First-principles data

When Cs4RhCuC4 (cesium rhodium copper carbide) (#164) (+3% isotropic strain within the (11-20) plane) is calculated with PBEsol, the lattice constant a is 5.732 Å, the cell parameter along the c axis is 10.44 Å, the crystal density is 4.285 g/cm³, the mean nearest-neighbour distance is 2.223 Å, the smallest first-neighbour distance of carbon is 1.292 Å and the longest center-to-vertex distance in the C coordination polyhedron is 1.292 Å.